Within r2SCAN+rVV10//rev-vdW-DF2, the formation of cyclo[C(CH2CH3)(Si)CHCHCHCH]* and I* from cyclo[C(CH2CH3)(SiI)CHCHCHCH]* on the Si termination of IrSi(011) (lattice constants b < a < c) (remark: not checked against measurements) is found to have a ΔE_rxn (species adsorbed separately) of 0.19 eV.
Within PBEsol + Boltzmann transport with a constant relaxation time, CaCu5-type Cu5Y (r2SCAN structure) (remark: the same calculation in r2SCAN missed its lab check on Hall coefficients for a constant mean free path; so anisotropic that a polycrystal's value can lie far from the mean) is found to have a low-field ordinary Hall constant at 295 K for a field applied along the a direction (positive if hole-like) of -0.735 ×10⁻¹⁰ m³/C, a normal Hall coefficient at 295 K in a weak magnetic field parallel to c (negative for n-type conduction) of -4.95 ×10⁻¹⁰ m³/C and an orientation-averaged normal Hall coefficient at 295 K (low field, negative for n-type conduction) of -2.14 ×10⁻¹⁰ m³/C.
Within rev-vdW-DF2, the reaction Ru(tmm)* → Ru* + tmm* on Ru(10-11) (tmm: trimethylenemethane) (remark: an earlier saddle may be higher) is found to have a transition-state Ru–C bond length for the bond being broken of 2.90 Å, a transition-state imaginary-mode wavenumber with immobile slab atoms, sign dropped of 43 cm⁻¹, a q_Bader(ads) at the TS of -0.52 e and a zero-point energy contribution to the forward activation barrier of 0.00 eV.
The reaction [C2H5O]* + Hf(NEtMe)4 → NEtMe* + [C2H5O]Hf(NEtMe)3 (Hf(NEtMe)4 = tetrakis(ethylmethylamido)hafnium) at a full inhibitor layer of ethanol (bound by EtOH → C2H5O* + ½ H2; 6.7 per nm²), less one molecule per cell, on bare W(110) (1.48 nm² cell, gas at 10 Pa) was studied in transition-state theory on optB88-vdW//r2SCAN+rVV10 (remark: not checked against measurements; an inhibitor lifts off the surface, over an unknown barrier; from a constrained structure, not a true saddle; the final products' energy is unknown; the reference layer relaxed to a lower form; with estimated vibrations), where its log10 of net reaction events per site per second at 150 °C, disregarding competing reactions equals -34.5, its log10 of net reaction events per site per second at 250 °C, disregarding competing reactions equals -29.3 and its log10 of net reaction events per site per second at 350 °C, disregarding competing reactions equals -25.8.
Within PBE0-D3(BJ), the gas-phase reaction ZnEt2(OMe2) → ZnEt2 + Me2O (remark: a ligand is only loosely held) is found to have a R(Zn-O_LG) in the reactant, LG = leaving group of 2.468 Å, a sum of Wiberg-Mayer bond orders to the leaving ligand of 0.04, a net charge on the dissociating ligand in the undissociated reactant from Bader analysis of 0.01 e and a non-ZPE-corrected dissociation energy to fragments in their unrelaxed geometries of 34 kJ/mol.
Within LAK on r2SCAN geometries, an In atom (neighbours O at 2.12, 2.15, 2.18, 2.20, 2.26 and 2.34 Å; nearest metal Ga at 3.05 Å; 4.8 Å from the defect) at an O vacancy (charge +1; the missing O was bonded to 1 In and 2 Ga; nearest metals Ga at 1.7 Å, Ga at 1.8 Å, In at 2.5 Å, In at 3.5 Å and In at 3.8 Å) in amorphous In-Ga mixed oxide with a molar In-to-Ga ratio of 1:1 (remark: not checked against measurements; a learned potential made the glass; the isotropic part lacks core polarization; this form is never the stable one in HSE06) is found to have an a_iso(¹¹⁵In) of 55.5 MHz, a principal hyperfine parameter Aii of ¹¹⁵In (smallest in magnitude) of 53.4 MHz, a principal ¹¹⁵In hyperfine coupling constant of intermediate magnitude of 53.9 MHz and a principal hyperfine parameter Aii of ¹¹⁵In (largest in magnitude) of 59.1 MHz.
Within r2SCAN ΔSCF on r2SCAN+rVV10 geometries, an N atom (bonded to 2 C and Ta; N-C 1.46 Å, N-Ta 2.04 Å; one of 3 alike) of intact adsorbed Ta(NMe2)5 on adsorbate-free (111) surface of CoSi2 with Si/Co/Si as its top three atomic layers (coverage 0.91 per nm²) (remark: its lab check passed, but had no case like this; at best metastable, as a reacted form is lower; the hole is probably overscreened in this small cell) is found to have a N 1s core-level binding energy (CLBE, Fermi-level reference, aligned to one measured peak) of 398.15 eV.
the reaction Si2Cl6* → 2 SiCl3* on Ni/Si-terminated NiSi(111) precovered with 2.6 Si per nm² (1.16 nm² cell) was studied in RPBE//rev-vdW-DF2 (remark: only an estimate, as no saddle converged; the reactant is unbound in this method, so this means little), where its Ea from the adsorbed reactant equals 1.57 eV.
Interstitial H in cubic SrTiO3 [Pm-3m] was studied in DD-RSH-CAM (remark: a lower state may be missing; this method missed its lab check on levels), where its PL FWHM (300 K, hole capture, initial charge 0) equals 0.64 eV.
Within HSE06 on r2SCAN+rVV10 geometries, tetragonal (P42/nmc) HfO2 with Si on 6.25% of the cation sites (clamped to the polar phase's (111) plane at +2% biaxial strain, in its own lowest orientation, one quasi-random Hf30Si2O64 cell) (remark: not checked against measurements; the polar phase is strongly distorted; the tetragonal cell is distorted, and is tetragonal only on average) is found to have a highest occupied energy level vs. that of the ferroelectric Pca2_1 film, aligned on the anions of -0.04 eV and a conduction-band offset relative to the polar Pca21 film (anion-aligned) of 0.11 eV.
Within PBEsol on r2SCAN+rVV10 geometries, a vacuum-separated Hf0.5Zr0.5O2 (100) slab containing 12 cation planes and constructed from the non-centrosymmetric orthorhombic structure (space group Pca2_1) (polar axis c, Hf and Zr in alternate planes, bare) (remark: not checked against measurements) is found to have a specific surface energy (mean of both faces) of 1.55 J m⁻², a relative energy with the bulk monoclinic (P21/c) phase set to zero of 260.9 meV per cation, a parent-crystal ΔE vs. bulk monoclinic (P21/c) of 55.2 meV per cation and a vacuum level difference between the polar faces (positive minus negative) of -0.42 eV.
gas-phase negative ion formation via e⁻ + WClBr2 → WBr2⁻ + Cl was studied in CCSD(T)//ωB97X-D3(BJ) (remark: not checked against measurements; a ground state's spin is unsure), where its thermochemical threshold Eth(0 K) equals 2.27 eV.
gas-phase negative ion formation via e⁻ + SbO2F → SbO2⁻ + F was studied in B2GP-PLYP-D3(BJ)//ωB97X-D3(BJ) (remark: not checked against measurements), where its thermochemical threshold Eth(0 K) equals 0.12 eV.
Within scalar-relativistic PBE0, a single gas-phase pair of neutral Kr and I atoms (lowest electronic state found, relative to the separate atoms) (remark: not checked against measurements) is found to have an interaction energy ΔE_int at 2.2 Å of 3.900 eV, an interaction energy ΔE_int at 2.4 Å of 1.905 eV, an interaction energy ΔE_int at 2.6 Å of 0.891 eV, an interaction energy ΔE_int at 2.8 Å of 0.394 eV, an interaction energy ΔE_int at 3 Å of 0.160 eV and an interaction energy ΔE_int at 3.25 Å of 0.040 eV.
The reaction Si3H8(g) → SiH(SiH3)2* + H* (dissociative adsorption; SiH(SiH3)2 goes to the Ge atom and H to the Si atom) at the two atoms of one dimer (bare Si and bare Ge) on clean Si(001)-2x1 (2.36 nm² cell) was studied in transition-state theory on rev-vdW-DF2//r2SCAN+rVV10 (remark: r2SCAN+rVV10 missed its lab check on barriers), where its log rate (base 10, s⁻¹ per free site) with the gas at 1 Torr as the initial state, at 400 °C equals 2.7, its log rate (base 10, s⁻¹ per free site) with the gas at 1 Torr as the initial state, at 600 °C equals 2.1, its log rate (base 10, s⁻¹ per free site) with the gas at 1 Torr as the initial state, at 800 °C equals 1.7, its log rate (base 10, s⁻¹ per free site) with the gas at 1 Torr as the initial state, at 1000 °C equals 1.5, its log10 of the rate constant in s⁻¹ from the adsorbed state at 400 °C equals 8.9 and its log10 of the rate constant in s⁻¹ from the adsorbed state at 600 °C equals 9.5.
Within ωB97X-D3(BJ), the gas-phase silylation SiHCl3 + Si2H6 → SiH3SiCl3 + SiH4 is found to have a 298 K reaction entropy at 1 bar of -10.4 J/(mol K) and a zero-point energy correction to the reaction enthalpy of -3.2 kJ/mol.
Within optB88-vdW//rev-vdW-DF2, ScI2 on a ScSi(010) surface terminated by both Sc and Si atoms (indexed with c < a < b) (remark: the same calculation in rev-vdW-DF2 missed its lab check) is found to have a reaction energy of formation from solid scandium, gaseous HI and gaseous H2 of -5.29 eV.
the gas-phase dissociative electron attachment e⁻ + SbO2Cl → SbO2⁻ + Cl was studied in ωB97M-V//ωB97X-D3(BJ) (remark: not checked against measurements), where its thermochemical threshold Eth(0 K) equals -1.04 eV.
The initial uptake of bis(ethylcyclopentadienyl)ruthenium after the inhibitor (dimethylamino)trimethylsilane (100 Pa; a full layer wherever it stays) on clean ruthenium (0001) versus OH-terminated amorphous HfO2 (6.7 OH/nm²) (precursor at 10 Pa) was studied in transition-state theory on optB88-vdW//r2SCAN+rVV10 (no better than guessing on published processes) (remark: r2SCAN+rVV10 missed its lab check on sticking probabilities; first steps on ideal surfaces, not a film's selectivity; one patch of a glass that a learned potential made; this approach missed its lab check on selectivity; uptake on HfO2 is rough; uptake on Ru(0001) is rough), where its log10 of the Ru(0001)/HfO2 uptake rate ratio at 150 °C equals 26.2 and its log10 of the Ru(0001)/HfO2 uptake rate ratio at 250 °C equals 21.3.
gaseous Si(allyl)Cl3⁻ (doublet, anion of: (allyl)trichlorosilane) was studied in ωB97X-D3(BJ), where its smallest Cl-Si-allyl angle equals 88 degrees and its largest Cl-Si-allyl angle equals 128 degrees.
the EI fragmentation W(CO)3(NH3) + e⁻ → [CO]⁺ + W(CO)2(NH3) + 2e⁻ (gas phase) was studied in ωB97M-V//ωB97X-D3(BJ) (remark: not checked against measurements), where its thermochemical threshold Eth(0 K) equals 16.91 eV.
Within ωB97M-V/C-PCM//B3LYP-D4, silicon–chlorine bond scission in SiCl(OH)2-Cl on reaction with OH⁻ under aqueous conditions (3 further explicit waters, etchant at 1 mol/L, an alternative to the lowest path found, associative path) (remark: this method missed its lab check) is found to have a ΔG‡(25 °C, largest rise from reactants or any earlier minimum) of 48.2 kJ/mol.
Within a mean-field microkinetic model on rev-vdW-DF2 (worse than guessing on published processes), Rh thermal ALD process [RhCl(CO)2]2/HCHO on Rh(111) (doses: 10 Pa for 2 s then 100 Pa for 10 s, with 5 s purges) (remark: this model missed its lab check; the model has no sink for the precursor's carbon, so any that stays limits growth; no growth of Rh; that may be false, as this functional puts deposition too far uphill) is found to have a net number of Rh atoms deposited per unit area per cycle at 100 °C of 0.080 atoms/nm².
gaseous Mo(EtCp)(CO)⁻ (triplet, anion of: carbonyl(ethylcyclopentadienyl)molybdenum) was studied in ωB97M-V//ωB97X-D3(BJ) (remark: the singlet is spin-contaminated, so the true gap may differ much; a ground state's spin is unsure), where its electronic energy of the singlet state with respect to the triplet state equals 0.03 eV.